Task: estimate the DFT (r2SCAN) result for the (01-11) surface of Mg6GaSi2 [P-3m1].
Answer: surface energy σ 0.69 J/m2

Task: estimate the DFT (r2SCAN) result for W3O7N [Amm2].
Answer: B_0 211 GPa